Relaxed structures from a DFT study of In on Ge's site at the 90° Shockley partial in Ge (Fd-3m)

They can include metastable forms and reference structures, such as a clean host or a free molecule. Learned potentials proposed many of the starting structures, and made any amorphous part.

The defect in the dipole's cell (Ge575In), relaxed in r2SCAN:
576
Lattice="19.6782 -19.7375 0.0104 21.9969 19.7375 -0.0297 0 0 16.0607" pbc="T T T"
Ge 20.504 -16.853 0.014
Ge 22.787 -16.017 0.013
Ge 15.734 -13.563 0.009
Ge 22.692 -13.557 0.008
Ge 18.051 -12.735 0.012
Ge 24.972 -12.692 0.006
Ge 11.006 -10.298 0.013
Ge 18.02 -10.267 0.008
Ge 24.945 -10.249 0.002
Ge 20.341 -9.449 0.006
Ge 20.373 -6.984 0.007
Ge 27.267 -6.992 -0.006
Ge 15.729 -6.159 0.001
Ge 22.697 -6.161 0.002
Ge 29.575 -6.192 0.015
Ge 8.614 -6.141 0.009
Ge 8.53 -3.665 -0.001
Ge 15.832 -3.689 0.003
Ge 22.806 -3.698 0.003
Ge 29.608 -3.747 0.024
Ge 3.831 -2.874 0.021
Ge 18.203 -2.88 0.002
Ge 25.137 -2.874 -0.008
Ge 18.518 -0.426 0.01
Ge 1.128 0.416 0.031
Ge 20.851 0.415 -0.01
Ge 35.559 2.823 0.015
Ge 7.673 2.92 -0.006
Ge 21.138 2.87 0.007
Ge 14.357 3.019 0.016
Ge 23.478 3.7 0.007
Ge 37.85 3.708 0.007
Ge 16.659 3.763 0.003
Ge 30.65 6.084 0
Ge 16.724 6.2 0.005
Ge 23.614 6.163 -0.002
Ge 32.997 6.933 -0.016
Ge 19.03 7.004 -0.002
Ge 25.96 6.969 -0.008
Ge 25.986 9.443 -0.003
Ge 12.159 9.459 -0.015
Ge 19.052 9.454 0.001
Ge 14.46 10.254 0.021
Ge 21.356 10.28 -0.008
Ge 28.311 10.283 0.019
Ge 21.319 12.739 -0.009
Ge 28.287 12.755 0.003
Ge 16.724 13.502 -0.014
Ge 23.624 13.564 -0.011
Ge 23.525 16.026 -0.013
Ge 18.898 16.832 -0.014
Ge 3.493 -0.41 0.082
Ge 7.95 0.451 0.072
Ge 30.655 3.572 0.05
Ge 14.433 12.687 0.054
Ge 31.921 -2.999 0.163
Ge 13.923 0.642 0.275
Ge 32.489 -0.666 0.702
Ge 11.603 0.65 1.305
Ge 34.8 -0.639 1.734
Ge 11.04 3.002 1.841
Ge 12.197 -6.084 1.942
Ge 12.232 -3.578 1.875
Ge 24.341 0.407 1.933
Ge 8.716 7.069 1.937
Ge 17.062 -16.852 2.028
Ge 19.352 -16.013 2.028
Ge 19.233 -13.554 2.017
Ge 26.124 -13.523 1.998
Ge 14.502 -12.797 2.016
Ge 21.536 -12.73 2.014
Ge 14.499 -10.299 2.008
Ge 21.501 -10.271 2.011
Ge 28.376 -10.247 1.981
Ge 16.837 -9.464 2.018
Ge 30.691 -9.494 2.001
Ge 9.838 -9.438 2.023
Ge 23.804 -9.437 2.011
Ge 30.683 -7.075 2.007
Ge 16.873 -6.983 2.021
Ge 23.833 -6.984 2.01
Ge 9.843 -6.928 2.012
Ge 19.217 -6.169 2.016
Ge 26.143 -6.166 2.002
Ge 5.032 -3.68 2.037
Ge 19.327 -3.701 2.02
Ge 26.236 -3.711 2.004
Ge 35.225 -3.029 2.013
Ge 21.675 -2.874 2.008
Ge 28.549 -2.908 2.04
Ge 7.357 -2.824 2.043
Ge 14.675 -2.817 1.988
Ge 21.968 -0.417 1.989
Ge 28.81 -0.445 1.953
Ge 17.488 0.422 2.039
Ge 39.373 0.418 1.99
Ge 4.267 2.89 2.013
Ge 17.712 2.88 2.018
Ge 24.66 2.863 1.99
Ge 34.177 3.527 1.998
Ge 27.06 3.642 1.977
Ge 20.03 3.704 2.014
Ge 6.512 3.771 1.979
Ge 13.269 3.898 1.996
Ge 27.133 6.126 1.993
Ge 34.158 6.051 1.989
Ge 20.149 6.163 2.007
Ge 13.299 6.304 2.01
Ge 29.496 6.917 2.028
Ge 15.61 7.032 2.012
Ge 22.47 6.993 2.003
Ge 29.507 9.426 2.012
Ge 15.614 9.46 2.023
Ge 22.503 9.457 2.005
Ge 17.908 10.277 2.008
Ge 24.825 10.278 2.002
Ge 17.868 12.722 2.008
Ge 24.798 12.747 2.001
Ge 20.156 13.554 2
Ge 27.115 13.59 2.008
Ge 20.054 16.006 1.993
Ge 22.334 16.846 1.993
Ge 22.02 19.31 2.004
Ge 32.975 -6.291 2.104
Ge 15.175 -0.385 2.086
Ge 4.67 0.437 2.088
Ge 31.71 2.766 2.13
Ge 32.959 -3.87 2.166
Ge 7.084 -0.353 2.197
Ge 31.105 0.354 2.42
Ge 11.738 -0.357 3.607
Ge 35.763 0.351 3.833
Ge 11.129 -2.765 3.909
Ge 38.177 -0.438 3.939
Ge 27.668 0.382 3.935
Ge 9.887 3.855 3.863
Ge 9.872 6.279 3.922
Ge 20.525 -16.847 4.031
Ge 22.801 -16.008 4.031
Ge 15.726 -13.584 4.019
Ge 22.69 -13.555 4.022
Ge 18.046 -12.75 4.022
Ge 24.978 -12.726 4.016
Ge 11.004 -10.307 4.026
Ge 18.019 -10.282 4.02
Ge 24.938 -10.281 4.014
Ge 20.34 -9.459 4.018
Ge 27.231 -9.464 3.997
Ge 13.332 -9.432 4.007
Ge 20.375 -6.996 4.017
Ge 27.234 -7.036 4.008
Ge 13.349 -6.926 3.985
Ge 29.544 -6.306 4.011
Ge 22.694 -6.165 4.015
Ge 8.683 -6.056 4.03
Ge 15.711 -6.132 4.026
Ge 29.569 -3.9 4.024
Ge 36.336 -3.776 4.047
Ge 22.802 -3.706 4.012
Ge 15.787 -3.649 4.034
Ge 8.669 -3.534 4.023
Ge 3.8 -2.88 4.032
Ge 18.181 -2.864 4.028
Ge 25.123 -2.882 4.007
Ge 3.476 -0.417 4.038
Ge 25.352 -0.423 3.981
Ge 1.151 0.426 4.013
Ge 20.872 0.415 4.032
Ge 28.163 2.816 4.033
Ge 35.491 2.825 3.98
Ge 14.287 2.908 3.981
Ge 21.165 2.872 4.013
Ge 7.621 3.019 4.014
Ge 16.597 3.711 4.017
Ge 23.516 3.696 4
Ge 37.814 3.683 3.988
Ge 16.699 6.165 4.02
Ge 23.626 6.166 4.005
Ge 32.998 6.919 4.009
Ge 19.01 6.982 4.012
Ge 25.973 6.976 4
Ge 12.161 7.071 4.014
Ge 19.039 9.435 4.012
Ge 12.154 9.49 4.02
Ge 26.005 9.458 4.003
Ge 14.47 10.236 4.041
Ge 21.342 10.269 4.012
Ge 28.344 10.294 4.012
Ge 21.308 12.729 4.009
Ge 28.338 12.793 4.005
Ge 16.722 13.518 4.026
Ge 23.612 13.553 4.006
Ge 23.505 16.012 4
Ge 18.903 16.846 3.999
Ge 18.5 -0.41 4.086
Ge 14.03 0.446 4.064
Ge 30.611 3.572 4.15
Ge 30.642 6.08 4.078
Ge 14.454 12.656 4.075
Ge 31.801 -3.007 4.181
Ge 8.048 0.631 4.3
Ge 31.238 -0.653 4.721
Ge 10.358 0.641 5.341
Ge 28.916 -0.643 5.752
Ge 39.353 0.409 5.944
Ge 10.92 2.982 5.871
Ge 17.032 -16.862 6.025
Ge 19.331 -16.027 6.031
Ge 19.222 -13.565 6.033
Ge 26.122 -13.508 6.039
Ge 14.55 -12.745 6.027
Ge 21.527 -12.741 6.031
Ge 14.523 -10.265 6.013
Ge 21.49 -10.282 6.029
Ge 28.384 -10.257 6
Ge 23.794 -9.457 6.021
Ge 30.685 -9.462 6.036
Ge 9.837 -9.446 6.037
Ge 16.856 -9.448 6.025
Ge 16.888 -6.978 6.022
Ge 23.815 -7.007 6.024
Ge 30.679 -7.041 6.043
Ge 9.843 -6.94 6.033
Ge 19.229 -6.167 6.023
Ge 26.12 -6.203 6.016
Ge 12.19 -6.092 6.009
Ge 26.181 -3.766 6.019
Ge 5.015 -3.703 6.026
Ge 19.341 -3.704 6.023
Ge 12.219 -3.589 5.984
Ge 28.485 -3.022 6.006
Ge 21.687 -2.874 6.021
Ge 35.169 -2.923 6.028
Ge 7.319 -2.82 6.019
Ge 34.89 -0.453 5.954
Ge 21.986 -0.42 6.032
Ge 24.32 0.423 6.012
Ge 4.273 2.903 6.03
Ge 17.698 2.873 6.024
Ge 24.635 2.877 6.021
Ge 13.229 3.743 5.999
Ge 20.027 3.696 6.012
Ge 27.011 3.682 6.024
Ge 34.318 3.659 6.024
Ge 6.523 3.794 6.044
Ge 34.227 6.137 6.014
Ge 13.267 6.189 6.007
Ge 20.146 6.159 6.018
Ge 27.114 6.155 6.021
Ge 8.732 7.048 5.957
Ge 15.576 6.987 6.029
Ge 22.471 6.982 6.013
Ge 15.597 9.427 6.047
Ge 22.503 9.447 6.015
Ge 29.497 9.451 6.029
Ge 17.899 10.244 6.021
Ge 24.825 10.264 6.013
Ge 17.872 12.688 6.019
Ge 24.793 12.733 6.01
Ge 20.151 13.554 6.015
Ge 27.108 13.569 6.007
Ge 20.059 16.014 6.011
Ge 22.342 16.851 6.009
Ge 22.039 19.32 5.983
Ge 32.982 -6.276 6.083
Ge 32.955 -3.857 6.136
Ge 14.63 -2.816 6.066
Ge 6.803 -0.382 6.13
Ge 4.501 0.435 6.07
Ge 17.315 0.427 6.093
Ge 31.987 2.8 6.121
Ge 29.47 6.961 6.057
Ge 14.891 -0.347 6.202
Ge 32.612 0.385 6.436
Ge 10.228 -0.388 7.62
Ge 10.853 -2.8 7.916
Ge 27.947 0.345 7.856
Ge 36.041 0.381 7.925
Ge 9.89 3.843 7.913
Ge 20.504 -16.852 8.045
Ge 22.787 -16.017 8.045
Ge 15.734 -13.563 8.042
Ge 22.692 -13.557 8.039
Ge 18.051 -12.735 8.042
Ge 24.972 -12.692 8.037
Ge 11.006 -10.3 8.047
Ge 18.02 -10.267 8.039
Ge 24.945 -10.249 8.033
Ge 13.342 -9.456 8.024
Ge 20.341 -9.449 8.036
Ge 27.247 -9.433 8.007
Ge 13.375 -6.967 8
Ge 20.373 -6.985 8.037
Ge 27.267 -6.993 8.023
Ge 15.728 -6.16 8.031
Ge 22.697 -6.162 8.032
Ge 29.574 -6.193 8.045
Ge 8.614 -6.141 8.038
Ge 36.321 -3.795 8.013
Ge 8.53 -3.665 8.028
Ge 15.831 -3.69 8.032
Ge 22.804 -3.699 8.034
Ge 18.202 -2.88 8.03
Ge 25.136 -2.876 8.025
Ge 18.517 -0.427 8.037
Ge 25.52 -0.43 7.958
Ge 38.341 -0.436 7.986
Ge 20.849 0.415 8.015
Ge 28.209 2.815 7.996
Ge 35.557 2.824 8.022
Ge 7.673 2.92 8.027
Ge 21.137 2.87 8.023
Ge 14.357 3.019 8.046
Ge 23.477 3.701 8.017
Ge 37.848 3.708 8.012
Ge 16.659 3.763 8.033
Ge 16.724 6.2 8.037
Ge 23.613 6.164 8.026
Ge 9.865 6.265 7.966
Ge 32.996 6.93 8.021
Ge 12.165 7.038 8.009
Ge 19.03 7.004 8.028
Ge 25.959 6.969 8.035
Ge 25.987 9.442 8.027
Ge 12.159 9.459 8.016
Ge 19.052 9.453 8.032
Ge 21.356 10.28 8.023
Ge 28.313 10.278 8.031
Ge 21.319 12.739 8.022
Ge 28.288 12.752 8.019
Ge 16.722 13.506 8.015
Ge 23.624 13.564 8.019
Ge 23.525 16.026 8.018
Ge 18.896 16.833 8.015
Ge 29.61 -3.748 8.054
Ge 3.831 -2.874 8.051
Ge 3.493 -0.41 8.113
Ge 1.128 0.416 8.063
Ge 7.95 0.451 8.103
Ge 30.638 3.569 8.05
Ge 30.648 6.081 8.051
Ge 14.461 10.254 8.053
Ge 14.433 12.687 8.087
Ge 31.925 -3 8.173
Ge 13.924 0.642 8.305
Ge 32.475 -0.662 8.708
Ge 11.604 0.65 9.335
Ge 34.788 -0.629 9.755
Ge 12.234 -3.576 9.904
Ge 11.042 3.002 9.872
Ge 19.23 -13.556 10.048
Ge 26.123 -13.523 10.029
Ge 14.496 -12.798 10.048
Ge 21.534 -12.731 10.044
Ge 14.5 -10.298 10.04
Ge 21.499 -10.272 10.041
Ge 28.376 -10.246 10.012
Ge 16.837 -9.464 10.048
Ge 30.691 -9.492 10.032
Ge 23.803 -9.438 10.041
Ge 30.682 -7.073 10.038
Ge 23.832 -6.985 10.04
Ge 9.845 -6.925 10.041
Ge 19.216 -6.17 10.045
Ge 26.142 -6.168 10.031
Ge 12.198 -6.08 9.972
Ge 19.324 -3.702 10.049
Ge 26.237 -3.714 10.035
Ge 35.22 -3.018 10.04
Ge 21.671 -2.876 10.037
Ge 14.677 -2.815 10.017
Ge 21.96 -0.419 10.016
Ge 28.808 -0.446 9.997
Ge 24.328 0.405 9.963
Ge 39.365 0.419 10.019
Ge 4.265 2.889 10.045
Ge 17.717 2.88 10.045
Ge 24.631 2.864 10.004
Ge 34.193 3.513 9.998
Ge 27.013 3.632 10.021
Ge 20.037 3.703 10.039
Ge 6.51 3.771 10.011
Ge 13.272 3.898 10.028
Ge 34.154 6.045 10.026
Ge 27.139 6.122 10.029
Ge 20.15 6.162 10.036
Ge 13.3 6.304 10.041
Ge 15.611 7.033 10.044
Ge 22.47 6.991 10.034
Ge 8.716 7.069 9.968
Ge 29.5 9.445 10.028
Ge 22.505 9.456 10.034
Ge 17.908 10.278 10.038
Ge 24.827 10.278 10.032
Ge 17.867 12.723 10.037
Ge 24.799 12.747 10.03
Ge 20.156 13.554 10.031
Ge 27.118 13.584 10.033
Ge 20.052 16.007 10.022
Ge 22.332 16.847 10.023
Ge 22.014 19.311 10.033
Ge 17.045 -16.852 10.052
Ge 19.34 -16.015 10.054
Ge 9.839 -9.433 10.055
Ge 16.873 -6.983 10.051
Ge 32.971 -6.28 10.133
Ge 5.034 -3.685 10.065
Ge 28.55 -2.909 10.07
Ge 7.357 -2.825 10.073
Ge 15.177 -0.384 10.115
Ge 4.67 0.436 10.119
Ge 17.49 0.422 10.069
Ge 31.772 2.761 10.075
Ge 29.497 6.954 10.07
Ge 15.614 9.462 10.056
Ge 32.952 -3.856 10.194
Ge 7.083 -0.354 10.227
Ge 31.109 0.37 10.423
Ge 11.74 -0.356 11.638
Ge 11.13 -2.765 11.94
Ge 35.753 0.353 11.864
Ge 9.888 3.856 11.893
Ge 15.72 -13.586 12.049
Ge 24.977 -12.726 12.047
Ge 24.937 -10.281 12.045
Ge 20.336 -9.464 12.048
Ge 27.231 -9.463 12.027
Ge 13.342 -9.411 12.038
Ge 20.369 -7.001 12.048
Ge 27.234 -7.034 12.038
Ge 13.358 -6.912 12.015
Ge 29.545 -6.301 12.042
Ge 22.687 -6.174 12.045
Ge 22.788 -3.719 12.042
Ge 25.105 -2.904 12.036
Ge 25.32 -0.457 12.009
Ge 38.168 -0.437 11.968
Ge 1.148 0.425 12.042
Ge 27.611 0.353 11.962
Ge 35.476 2.825 12.014
Ge 14.293 2.908 12.012
Ge 21.163 2.872 12.044
Ge 7.622 3.019 12.045
Ge 16.605 3.71 12.048
Ge 23.511 3.694 12.031
Ge 37.801 3.68 12.019
Ge 23.627 6.164 12.035
Ge 9.873 6.279 11.952
Ge 19.012 6.981 12.042
Ge 25.973 6.977 12.03
Ge 32.994 6.958 12.036
Ge 12.161 7.072 12.045
Ge 19.041 9.434 12.041
Ge 26.008 9.459 12.034
Ge 21.345 10.268 12.042
Ge 28.345 10.299 12.043
Ge 21.309 12.728 12.039
Ge 28.338 12.795 12.035
Ge 23.613 13.553 12.036
Ge 23.504 16.012 12.03
Ge 18.901 16.847 12.029
Ge 20.513 -16.848 12.061
Ge 22.792 -16.009 12.062
Ge 22.688 -13.556 12.053
Ge 18.04 -12.753 12.052
Ge 11.025 -10.284 12.056
Ge 18.016 -10.285 12.05
Ge 8.684 -6.055 12.061
Ge 15.716 -6.123 12.056
Ge 29.573 -3.895 12.056
Ge 36.334 -3.774 12.073
Ge 15.791 -3.643 12.065
Ge 8.671 -3.533 12.053
Ge 3.802 -2.884 12.062
Ge 18.183 -2.861 12.059
Ge 3.474 -0.42 12.067
Ge 18.501 -0.408 12.117
Ge 14.034 0.446 12.094
Ge 20.871 0.415 12.063
Ge 28.066 2.758 12.055
Ge 16.701 6.164 12.05
Ge 30.646 6.167 12.107
Ge 12.153 9.491 12.051
Ge 14.468 10.244 12.071
Ge 14.449 12.666 12.105
Ge 16.721 13.52 12.054
Ge 31.799 -2.985 12.212
In 30.586 3.551 12.222
Ge 8.049 0.63 12.33
Ge 31.244 -0.623 12.747
Ge 10.359 0.64 13.372
Ge 28.911 -0.634 13.767
Ge 10.922 2.982 13.901
Ge 14.524 -10.264 14.042
Ge 28.384 -10.256 14.03
Ge 26.12 -6.202 14.047
Ge 12.192 -6.088 14.039
Ge 26.184 -3.765 14.048
Ge 12.221 -3.586 14.015
Ge 28.487 -3.013 14.035
Ge 7.32 -2.821 14.05
Ge 34.903 -0.466 13.993
Ge 24.312 0.42 14.041
Ge 39.348 0.409 13.974
Ge 13.232 3.743 14.028
Ge 20.034 3.695 14.049
Ge 26.973 3.67 14.039
Ge 27.122 6.148 14.045
Ge 34.22 6.136 14.037
Ge 13.268 6.189 14.037
Ge 20.147 6.159 14.05
Ge 8.732 7.049 13.987
Ge 22.472 6.98 14.044
Ge 22.505 9.445 14.046
Ge 17.899 10.245 14.05
Ge 24.827 10.264 14.043
Ge 17.872 12.688 14.046
Ge 24.793 12.734 14.04
Ge 20.152 13.554 14.044
Ge 27.11 13.565 14.042
Ge 20.058 16.014 14.04
Ge 22.341 16.851 14.039
Ge 22.035 19.32 14.013
Ge 17.017 -16.862 14.062
Ge 19.32 -16.029 14.065
Ge 19.219 -13.566 14.063
Ge 26.122 -13.507 14.069
Ge 14.543 -12.746 14.056
Ge 21.525 -12.742 14.062
Ge 21.489 -10.283 14.059
Ge 23.793 -9.457 14.052
Ge 30.685 -9.46 14.067
Ge 9.837 -9.44 14.065
Ge 16.856 -9.448 14.056
Ge 16.888 -6.977 14.052
Ge 23.814 -7.008 14.054
Ge 30.679 -7.038 14.073
Ge 9.845 -6.936 14.065
Ge 32.978 -6.262 14.117
Ge 19.228 -6.168 14.054
Ge 5.016 -3.706 14.058
Ge 19.339 -3.705 14.054
Ge 21.684 -2.875 14.052
Ge 35.176 -2.93 14.063
Ge 14.632 -2.813 14.097
Ge 21.982 -0.421 14.065
Ge 4.5 0.434 14.099
Ge 17.319 0.428 14.126
Ge 4.27 2.902 14.058
Ge 17.703 2.873 14.058
Ge 24.61 2.878 14.067
Ge 34.334 3.654 14.089
Ge 6.521 3.794 14.073
Ge 15.576 6.987 14.059
Ge 29.468 7.004 14.078
Ge 15.597 9.428 14.075
Ge 29.488 9.478 14.078
Ge 32.951 -3.839 14.17
Ge 6.803 -0.382 14.159
Ge 14.893 -0.346 14.234
Ge 32.057 2.744 14.239
Ge 32.635 0.358 14.501
Ge 10.228 -0.388 15.65
Ge 10.853 -2.8 15.946
Ge 27.949 0.351 15.874
Ge 9.89 3.843 15.941
Ge 27.248 -9.432 16.038
Ge 13.376 -6.967 16.03
Ge 36.326 -3.802 16.045
Ge 25.523 -0.428 15.984
Ge 38.346 -0.437 16.021
Ge 36.046 0.378 15.964
Ge 28.22 2.82 15.999
Ge 9.865 6.265 15.996
Ge 12.165 7.038 16.039
Ge 13.342 -9.456 16.052
